DFT results

diamond cubic elemental silicon, substitutional Nb dopant (NbSi), q = +1, Nb relaxed off-site, no electron–phonon scattering, defect density 1e20 cm⁻³; PBEsol (partly with r2SCAN force constants) + T-matrix and Boltzmann transport (remark: the same calculation in r2SCAN missed its lab check on dopants that give free carriers; from a small supercell, whose images affect the defect strongly); lattice thermal conductivity κ_L at 300 K for a boundary mean free path of 20 nm 9.79 W/m·K; lattice thermal conductivity κ_L at 300 K for a boundary mean free path of 100 nm 16.0 W/m·K; lattice thermal conductivity κ_L at 300 K for a boundary mean free path of 1000 nm 25.0 W/m·K
amorphous SiO₂ with 4.1 OH groups/nm², Hf atom (in C2H6HfO2; bonded to 2 O, and to 3 O of the surface) of the adsorbed product of the step O-H* + O-Hf(OMe)3* → (O)2Hf(OMe)2* + MeOH (earlier: Hf(OMe)4 monomer binds at O-H and loses OMe as MeOH), surface coverage 0.69 nm⁻²; PBEsol ΔSCF on r2SCAN+rVV10 geometries (remark: not checked against measurements; one small patch, and a learned potential made the glass; the surface is metastable, as it has a lower form; the product may have lower forms; less sure for a transition metal in a compound); core-level Hf 4f7/2 binding-energy shift (relative to Hf bonded to 4 O in gaseous Hf(OMe)4) 0.93 eV
hydroxylated monoclinic ZrO₂ (1̄11) surface with a bridging OH density of 4.5 nm⁻², reaction O-H* + Ru(tmm)(CO)3 → O-Ru(CO)3(tmm·H)* (Ru(tmm)(CO)3 = tricarbonyl(trimethylenemethane)ruthenium) at a full inhibitor layer of butanal (bound by butanal + H* → C4H9O*; 3.0 per nm²), slab cell with a surface area of 1.33 nm²; r2SCAN+rVV10 (remark: not checked against measurements); reaction energy from the separated reactants to the adsorbed products 0.84 eV
bare Ru(0001) facet, reaction NH2* → NH* + H* (ligand's decomposition on a metal; following NH3 → NH2* + H), lateral cell area of 1.01 nm²; r2SCAN+rVV10; TS bond length of the N–H bond that is cleaved 1.35 Å; lower limit of the transition-state imaginary frequency 1126 1/cm
reaction cyclo[C(CH3)(O)CHCHCHCHCH]* → PhMe* + O* on Mo(110); RPBE//rev-vdW-DF2 (remark: not checked against measurements); ΔE of reaction with adsorbates at infinite separation -1.81 eV
non-crystalline InGaZnO₄ formed by cooling at 270 kelvin per picosecond, O atom (neighbours Ga at 1.93 Å (which has 4 O), Ga at 2.00 Å (6 O), In at 2.23 Å (5 O), In at 2.55 Å (5 O); 2.48 Å from the defect) at an O vacancy (charge 0; the missing O was bonded to 1 In, 1 Ga and 2 Zn; nearest metals Zn at 1.8 Å, Ga at 1.9 Å, In at 2.0 Å, Zn at 2.5 Å and Zn at 3.7 Å); LAK on r2SCAN geometries (remark: such values missed their lab check; a learned potential made the glass; the sign means little, as η is near 1); ¹⁷O quadrupolar coupling constant C_Q 3.52 MHz; asymmetry parameter of the nuclear quadrupole interaction 0.99
monoclinic hafnium(IV) oxide (P2₁/c), N at an interstitial site (Nᵢ), N↑ − N↓ equivalent to 0 μB at q = +1 and 1 μB at q = 0, higher-lying local minimum at q = +1; DD-r2SCAN (remark: a lower electronic state was found; one vibration describes it poorly; from an extrapolated curve; such barriers missed their lab check, and real ones can be far lower); classical barrier to electron trapping by the defect in charge state +1, from configuration-coordinate curves 0.14 eV
alpha-aluminum(III) oxide, Rh replacing Al (RhAl), total magnetic moment 1 μB for q = -3 and 0 μB for q = -4; DFT-r2SCAN (remark: one charge is never the lowest (negative U); an unsure charge correction; this method missed its lab check); transition level ε(−3/−4) measured from the VBM 6.51 eV; transition level ε(−3/−4) measured down from the CBM 0.65 eV
N-doped amorphous In-Ga-O (one N_O, In:Ga = 2:1), O site, pre-defect bonds 1.87/1.92 Å to Ga and 2.24 Å to In, E_F = E_C, vs. ½N₂ and ½O₂; DFT-r2SCAN (remark: a learned potential made the glass; not checked against measurements, and a related check on crystals missed; a single hole may be bound too weakly; one site in one model; may include the glass's own relaxation); energy of formation for charge state 0 4.83 eV
pristine (100) surface of TiN, reaction Mo(NtBu)2(NMe2)2 → Mo(NtBu)2(NMe2)* + NMe2* (Mo(NtBu)2(NMe2)2 = bis(tert-butylimido)bis(dimethylamido)molybdenum) at a full inhibitor layer of butanal (bound by butanal → C4H7O* + ½ H2; 5.6 per nm²), slab cell with a surface area of 1.78 nm²; optB88-vdW//r2SCAN+rVV10 (remark: not checked against measurements; from a constrained structure, not a true saddle; the inhibitors move aside, over an unknown barrier); TS energy relative to separated reactants 3.64 eV; transition-state destabilization by the inhibitor (positive if raised), inhibited minus uninhibited surface at their respective best sites 6.26 eV
amorphous In-Ga-Zn oxide (In:Ga:Zn = 2:2:1), In atom (bonded to 6 O; 2.70 Å from the defect) at interstitial H (charge +1; as a hydroxyl; nearest metals Zn at 2.4 Å, Zn at 2.6 Å, In at 2.7 Å, In at 2.7 Å and In at 2.8 Å); DFT-r2SCAN (remark: not checked against measurements; a learned potential made the glass; without the cell's charged background, about 0.2 eV higher per unit of positive charge; with the core hole its sign may differ); In 1s binding energy shift without final-state effects, relative to the In average in the defect-free film 0.52 eV; initial-state chemical shift of the In 1s XPS binding energy from the same atom's defect-free value 0.41 eV
Y-substituted wurtzite GaN (8.33% cation-site substitution), (0001) film, +3% biaxial strain, one Ga₄₄Y₄N₄₈ SQS; DFT-PBEsol (remark: not checked against measurements); unit-cell parameter a 3.333 Å; lattice constant c 5.118 Å
cubic Cu₂LiGe (Fm3̄m); TASK (remark: not checked against measurements); A_FS (sum of spin-up and spin-down) 32.6 Å⁻²; Fermi velocity averaged over the Fermi surface 11.8 ×10⁵ m/s; electronic density of states at the Fermi energy, N(E_F) 0.217 states/(eV atom)